Computed values

Calculations on O<sub>6</sub>PbSbTa [F-43m] with DFT-r2SCAN yield a computed band gap of 3.34 eV.
With GW (G0W0@PBE), we obtain for rutile tin dioxide [P4<sub>2</sub>/mnm] ((001) plane strained biaxially by -1%) a computed band gap of 1.87 eV. In experiments on unstrained SnO2 (rutile, P42/mnm), the band gap is 3.5 eV.
With DFT-PBEsol, we obtain for a sheet of nickel dioxide (in-plane strain: -1.5%, biaxial) a computed band gap of 1.42 eV.
Calculations on silver(III) oxide [Fdd2] with DFT-PBE yield a computed band gap of 0.36 eV.
Calculations on Pb2SbI [P4/mmm] with PW91 yield a computed band gap of 0.00 eV.
Calculations on ordered Ge<sub>0.2</sub>Si<sub>0.8</sub> [R3m] (uniaxially strained by +2% along [0001], zero transverse strain) with PW91 yield a computed band gap of 0.52 eV. When Ge0.2Si0.8 (alloy, amorphous) is measured, the optical gap is 1.62 eV (film, hydrogenated (a-Si1-xGex:H), glow discharge).
Calculations on TaNbCo6 [P-6m2] (-1.2% uniaxial strain along [0001]) with DFT-PBEsol yield a computed band gap of 0.00 eV.
Calculations on HfO<sub>9</sub>Sr<sub>3</sub>Ti<sub>2</sub> [P4/mmm] (at 2.5 gigapascals) with DFT-PBEsol yield a computed band gap of 1.81 eV.
Calculations on SnGeSi3 [R3m] (+1% biaxial strain in the (0001) plane) with DFT-PBEsol yield a computed band gap of 0.00 eV.
Calculations on ordered In<sub>0.5</sub>Al<sub>0.25</sub>Ga<sub>0.25</sub>N [Cm] ((100) plane strained biaxially by -0.5%) with HSE06@PBE yield a computed band gap of 1.94 eV.
With vdW-DF-cx, we obtain for As [Cmce] a computed band gap of 0.00 eV. Experiment gives it a band gap of 0.3 eV (black arsenic, direct, bulk).
With DFT-r2SCAN, we obtain for TaVO5 [I4mm] (at 4 GPa) a computed band gap of 0.50 eV.